When Ca3STe2 (space group P-3m1) is calculated with SevenNet-0 (machine-learned potential), the volume per atom is 29.7 Å³ per atom.